Computed values

formula  case  functional  remark  ⁹¹Zr isotropic hyperfine coupling constant [MHz]
monoclinic zirconium oxide  $\mathrm{Ga_{Zr}}$–$\mathrm{Ga_{Zr}}$ pair, charge -1, spin 1/2, about C1 symmetry, nucleus: Zr with 7 O at 2.03 to 2.29 Å, 2.2 Å from the atom with the most spin  DD-PBE0 on HSE06 geometries  this charge is never the stable one; the isotropic part is numerically unsure by about 3 MHz; the isotropic part lacks core polarization  2.31